Simulation summary

Within DFT (LDA), a 2D form of ordered TiS$_{0.5}$Se$_{1.5}$ (in-plane uniaxial ε = +0.75%, ⊥ shortest lattice translation) is found to have an E$_{vac}$ − E$_{F}$ of 5.61 eV.

Within DFT-PBE, a 2D form of ZrHf$_{3}$Se$_{4}$Te$_{4}$ is found to have an E$_{vac}$ − E$_{F}$ of 4.79 eV.

A sheet of ReSeTe was studied in DFT-PBE (remark: doubtful), where its E$_{vac}$ − E$_{F}$ equals 3.53 eV.

Within DFT (LDA), a 2D form of ordered TiSe$_{0.25}$S$_{1.75}$ (+0.75% uniaxial strain along the shortest lattice vector) is found to have an E$_{vac}$ − E$_{F}$ of 5.79 eV.